Calculated properties

CaSb3O4Br3 (I4mm) by r2SCAN+rVV10 → nearest-neighbour Sb–O distance 2.10 Å, nearest-neighbour Ca–O distance 2.35 Å, nearest-neighbour Ca–Br distance 3.06 Å, nearest-neighbour Sb–Br distance 3.06 Å
Mn2CoInC (P4/mmm) by r2SCAN → nearest-neighbour Co–C distance 1.94 Å, nearest-neighbour Mn–C distance 2.03 Å, nearest-neighbour Mn–In distance 2.81 Å
SrMg3Pt2 (No. 12) by r2SCAN → nearest-neighbour Mg–Pt distance 2.62 Å, d_NN(Pt–Pt) 2.63 Å, nearest-neighbour Sr–Pt distance 3.30 Å
Zr4TaRu5 (No. 123) by r2SCAN → nearest-neighbour Ta–Ru distance 2.74 Å, nearest-neighbour Zr–Ru distance 2.80 Å
YPd6Au2 (No. 136) by r2SCAN → d_NN(Pd–Pd) 2.77 Å, nearest-neighbour Pd–Au distance 2.79 Å, nearest-neighbour Y–Pd distance 2.85 Å
La3YMn4Si4 (No. 99) by r2SCAN → nearest-neighbour Mn–Si distance 2.54 Å, nearest-neighbour Y–Si distance 3.06 Å, nearest-neighbour La–Si distance 3.11 Å
ScTaSbO6 (No. 102) by r2SCAN → nearest-neighbour Ta–O distance 1.98 Å, nearest-neighbour Sb–O distance 2.07 Å, nearest-neighbour Sc–O distance 2.09 Å
Sc2AgSi3 (Fmmm) by r2SCAN → d_NN(Si–Si) 2.29 Å, nearest-neighbour Ag–Si distance 2.36 Å, nearest-neighbour Sc–Si distance 2.91 Å, nearest-neighbour Sc–Ag distance 2.99 Å
FeNi3As2 (No. 2) by r2SCAN → nearest-neighbour Ni–As distance 2.31 Å, d_NN(Fe–Fe) 2.38 Å
Tl3Re2OBr10 (No. 139) by r2SCAN+rVV10 → nearest-neighbour Re–O distance 1.84 Å, nearest-neighbour Re–Br distance 2.50 Å, nearest-neighbour Tl–Br distance 3.33 Å
Ti6CuSn2 (No. 189) by r2SCAN → nearest-neighbour Ti–Cu distance 2.50 Å, nearest-neighbour Ti–Sn distance 2.84 Å
hexagonal K3Bi (No. 194) by r2SCAN+rVV10 → nearest-neighbour K–Bi distance 3.54 Å
CdInVCl6 (No. 5) by r2SCAN+U+rVV10 → nearest-neighbour V–Cl distance 2.38 Å, nearest-neighbour Cd–Cl distance 2.61 Å, nearest-neighbour In–Cl distance 3.07 Å
Nb3Te2Se4 (No. 156) by r2SCAN+rVV10 → nearest-neighbour Nb–Se distance 2.62 Å, nearest-neighbour Nb–Te distance 2.78 Å
TaNbMn2 (Fm-3m) by r2SCAN → nearest-neighbour Nb–Mn distance 2.64 Å, nearest-neighbour Ta–Mn distance 2.64 Å
Zr3Fe2Rh (No. 123) by r2SCAN → nearest-neighbour Zr–Fe distance 2.74 Å, nearest-neighbour Zr–Rh distance 2.84 Å